{"formula": "Pca2_1 ZrO2 (111) slab in vacuum (8 cation layers)", "case": "polar axis along c, clean surfaces", "xc": "r²SCAN+rVV10", "remark": "not checked against measurements", "cation interlayer distance d_7,8, counted from the positive polar face [angstrom]": 2.967}
{"formula": "Pca2_1 Hf0.5Zr0.5O2 (011) slab in vacuum (8 cation layers)", "case": "polar c axis, layer-by-layer Hf/Zr ordering, OH⁻ and H⁺ adsorbed on the positive and negative faces respectively, each at 1 per 37 Å²", "xc": "r²SCAN+rVV10", "remark": "not checked against measurements", "cation interlayer distance d_7,8, counted from the positive polar face [angstrom]": 1.608}
{"formula": "a free-standing (112) film of 8 cation layers cut from tetragonal (P42/nmc) HfO2", "case": "indexed on a 3.6 × 3.6 × 5.2 Å cell, with 1 × (O added as a peroxide) on each face per 36 Å² cell", "xc": "r²SCAN+rVV10", "remark": "not checked against measurements", "cation interlayer distance d_7,8, counted from the higher-vacuum-level face [angstrom]": 1.518}